DFT results

| Crystal | Symmetry | Case | Functional | Remark | Result |
|---|---|---|---|---|---|
| Ta3NbC | P-1 | - | GGA-PBEsol | - | density of electronic states g(E) within roughly 0.4 eV on either side of the Fermi level 0.643 states/eV per atom |
| La2PtPd3Al4 | P-4m2 | point defect Ni_Al (site 2 of 3), 1 out of 16 | r²SCAN | - | density of electronic states g(E) within roughly 0.4 eV on either side of the Fermi level 0.678 states/eV per atom |
| SrCuGe | P-6m2 | - | LDA | doubtful | density of electronic states g(E) within roughly 0.4 eV on either side of the Fermi level 0.574 states/eV per atom |
| ScMnRh6 | Pmmm | - | GGA-PBEsol | - | density of electronic states g(E) within roughly 0.4 eV on either side of the Fermi level 1.086 states/eV per atom; maximum local spin moment 2.943 Bohr magnetons |
| orthorhombic LaTiO3 | - | point defect Cl_O (4-fold site), 1 out of 24 | HSE06 | - | density of electronic states g(E) within roughly 0.4 eV on either side of the Fermi level 0.338 states/eV per atom |
| W2Ru5Ir | I4/mmm | point defect Cu_Ir, 1 out of 4 | HSE06 | - | density of electronic states g(E) within roughly 0.4 eV on either side of the Fermi level 0.586 states/eV per atom |
| Ta7Mo | C2/m | - | LDA | - | density of electronic states g(E) within roughly 0.4 eV on either side of the Fermi level 1.188 states/eV per atom |
| Nb2VAu2 | I4/mmm | neutral point defect Nb_V, 25-site supercell | r²SCAN+SOC | - | density of electronic states g(E) within roughly 0.4 eV on either side of the Fermi level 0.682 states/eV per atom |